First-principles data

Crystal	Symmetry	Case	Functional	Remark	Result
Ca2HgNAs	P4/mmm	-	r2SCAN	-	bulk modulus K 71 GPa
rhombohedral FrBiBr6	R-3	-	r2SCAN	-	m_e* 1.49 mₑ
trigonal LaAu2ZnSi2	P-3m1	-	r2SCAN	-	c-axis resistivity scaling figure of merit (ρ_0λ) 16.36 10⁻¹⁶ Ω m²
rhombohedral Ga5N2Sb3	R3m	-	r2SCAN+D3(BJ)	-	atomic volume 21.1 Å³ per atom
orthorhombic PdRh3Co6	Amm2	-	PET-OMat-S (machine-learned potential)	-	transverse acoustic velocity v_T in polycrystalline form 3.110 km s⁻¹; Debye temperature derived from elastic moduli 445.1 K
tetragonal Sc2RhNi	P4/mmm	-	r2SCAN+rVV10	-	mean density of states in a window of roughly ±0.2 eV centred on E_F 0.484 states/eV per atom; Fermi-surface average of v_F 5.170 10⁵ m/s
tetragonal In2Al3As5	I-4m2	under 4 GPa	PET-MAD-S 1.6 (machine-learned potential)	-	lowest optical phonon frequency at Γ (imaginary shown as negative) 46.78 cm-1
orthorhombic NiGe2	Pnnm	-	r2SCAN+rVV10	-	atomic volume 15.2 Å³ per atom
tetragonal LaNiGe	I41md	with the lattice vectors of LaIrGe	r2SCAN	-	⟨d_NN⟩ 2.663 Å; ⟨d⟩ from the Ni site to its 3 NNs 2.450 Å
MgRhNi2C	P4/mmm	-	LDA	doubtful: it includes the strain energy of another functional's geometry	formation enthalpy -0.20 eV/atom
orthorhombic FeCd2	Cmcm	-	PBEsol	-	bulk modulus K 91 GPa
orthorhombic Ca3SeSiC2	Cmmm	-	HSE06	-	atomic volume 25.3 Å³ per atom